Simulation summary

SnTe<sub>2</sub> (space group P6<sub>3</sub>mc, no. 186)
functional: r2SCAN+rVV10
formation enthalpy: -0.15 eV atom⁻¹

SbGa<sub>2</sub>NAs<sub>2</sub> (space group Imm2, no. 44)
functional: mBEEF
formation enthalpy: 0.07 eV atom⁻¹

Ba6Se4S (space group C2/m)
functional: r2SCAN+D3(BJ)
remark: doubtful: it includes the strain energy of another functional's geometry
formation enthalpy: -2.16 eV atom⁻¹

Ti3Al4 (space group I4/mmm)
functional: r2SCAN
formation enthalpy: -0.23 eV atom⁻¹

Ge2S5 (space group C2/m)
functional: r2SCAN
formation enthalpy: 0.05 eV atom⁻¹

In<sub>2</sub>CF<sub>2</sub> (space group P-3m1, no. 164)
functional: PBEsol
formation enthalpy: -0.78 eV atom⁻¹

1T-Sc<sub>2</sub>CCl<sub>2</sub>
functional: HSE06+D3(BJ)
formation enthalpy: -1.85 eV atom⁻¹

HfV2SiC4 (space group P3m1)
functional: r2SCAN
formation enthalpy: -0.14 eV atom⁻¹

Ag<sub>2</sub>PbSiO<sub>4</sub> (space group I-4, no. 82)
functional: PBEsol
formation enthalpy: -1.31 eV atom⁻¹

HfZr<sub>3</sub>Co<sub>4</sub> (space group Pmmm, no. 47)
functional: BEEF-vdW
remark: doubtful: it includes the strain energy of another functional's geometry
formation enthalpy: -0.30 eV atom⁻¹

Ga<sub>4</sub>Se<sub>3</sub>S (space group Cm, no. 8), Cm order with 50% unlike pairs
functional: PBEsol+D3(BJ)
remark: doubtful: it includes the strain energy of another functional's geometry
formation enthalpy: -0.55 eV atom⁻¹

CSi<sub>7</sub> (space group R-3m, no. 166)
functional: r2SCAN
formation enthalpy: 0.43 eV atom⁻¹

KBeP (space group P63/mmc)
functional: revTPSS
formation enthalpy: -0.44 eV atom⁻¹

GeGa<sub>4</sub>STe<sub>6</sub> (space group P-3m1, no. 164)
functional: rev-vdW-DF2
formation enthalpy: -0.18 eV atom⁻¹

TiPtSn<sub>2</sub>S<sub>8</sub> (space group P2/m, no. 10)
functional: rev-vdW-DF2
formation enthalpy: -0.69 eV atom⁻¹

PbZn<sub>2</sub>S<sub>3</sub> (space group P3m1, no. 156)
functional: AM05
remark: doubtful: it includes the strain energy of another functional's geometry
formation enthalpy: -0.49 eV atom⁻¹

Cd<sub>2</sub>Zn<sub>2</sub>S<sub>3</sub>Se (space group P3m1, no. 156)
functional: LDA
formation enthalpy: -0.72 eV atom⁻¹

W<sub>2</sub>Ta<sub>2</sub>C<sub>3</sub> (space group C2/m, no. 12)
functional: r2SCAN+rVV10
formation enthalpy: -0.38 eV atom⁻¹

HfZrTi<sub>2</sub>O<sub>8</sub> (space group P422, no. 89)
functional: WC
remark: doubtful: it includes the strain energy of another functional's geometry
formation enthalpy: -3.52 eV atom⁻¹

ReNiSn (space group F-43m)
functional: r2SCAN
formation enthalpy: 0.46 eV atom⁻¹

Mg<sub>2</sub>LaBiO<sub>6</sub> (space group R3, no. 146), R3 order with 50% unlike pairs
functional: HSE06
formation enthalpy: -2.25 eV atom⁻¹

WMoCr<sub>2</sub>C<sub>2</sub> (space group Pm, no. 6)
functional: PBEsol
formation enthalpy: -0.14 eV atom⁻¹

La<sub>3</sub>PtPd<sub>8</sub> (space group R-3m, no. 166)
functional: AM05
remark: doubtful: it includes the strain energy of another functional's geometry
formation enthalpy: -0.74 eV atom⁻¹

PbB<sub>2</sub>F<sub>8</sub> (space group P-3m1, no. 164)
functional: r2SCAN
remark: doubtful: it includes the strain energy of another functional's geometry
formation enthalpy: -2.93 eV atom⁻¹